LDA gives the Al2NP(11-20) surface (R-3m, #166) (9.4 Å thick layer) (remark: doubtful: it includes the strain energy of another functional's geometry) a surface energy γ of 0.50 J/m^2.

r²SCAN+rVV10 predicts that the In3PAsSb(100) surface (Imm2, #44) (8.7 Å thick layer) has an ionization potential of 4.91 eV.

In the lab, Pd (fcc, Fm-3m) shows a mean surface energy of 2.1 J/m². PBE predicts that the (10-10) surface of hcp Pd (P63/mmc) (9.4 Å film) (remark: doubtful: it includes the strain energy of another functional's geometry) has a surface energy γ of 1.36 J/m^2.

PBE gives the Cd2HgS2Se(010) surface (Cm, #8) (8.3 Å thick layer) an EA of 4.32 eV.

LDA predicts that the point defect Te_S in ordered PdSe1.5S0.5 (P21, #4) (sublattice concentration 1/4) (remark: doubtful: it includes the strain energy of another functional's geometry) has a ΔE_sub of 0.37 eV.

GW (G0W0@PBE) predicts that ordered Al0.25Ga0.75P (P-43m, #215) has a calculated bandgap energy of 2.06 eV.

MACE-MPA-0+D3(BJ) (machine-learned potential) predicts that titanium orthosilicate (P2, #3) has a K0 of 26 GPa.

r2SCAN gives the point defect V_C^× in beta-dipotassium carbonate (C2/c, #15) (36 atoms per supercell) an average outward displacement of the defect's nearest neighbors of -0.338 angstrom and a maximum host-atom displacement of 0.629 angstrom.

PBEsol predicts that the point defect Co_Mn (3-fold site) in Mn2RuPtP2 (Pmn21, #31) (with 25% cobalt) has a DOS within ~0.4 eV of EF of 0.513 states/eV per atom, a spin polarization ratio near the Fermi energy of -23.33 %, a total magnetic moment per cell of 10.04 μ_B and a highest spin moment of any atom of 2.949 μ_B.

CHGNet 0.3.0 (machine-learned potential) gives the FeB-type titanium monosilicide(001) surface (Pnma, #62) (7.5 Å thick layer) a surface energy γ of 1.50 J/m^2.

PBE gives Na substituting for Ca in CaCuO2 (P4/mmm) (1 in 8) (remark: doubtful: it includes the strain energy of another functional's geometry) a ΔE_sub of 3.80 eV.

PBE predicts that the Fe4Ni(100) surface (C2/m, #12) (11.6 Å thick layer) has a surface energy γ of 2.65 J/m^2.